At the DFT (r2SCAN) level, OsGe2 (space group C2/m) shows a real part of the dielectric function at 633 nm of 22 and an optical dielectric constant (imaginary part, 633 nm) of 9.1. According to DFT (r2SCAN), Ir3Rh2Y (space group P6/mmm, no. 191) has a real part of the dielectric function at 633 nm of -11 and an optical dielectric constant (imaginary part, 633 nm) of 22.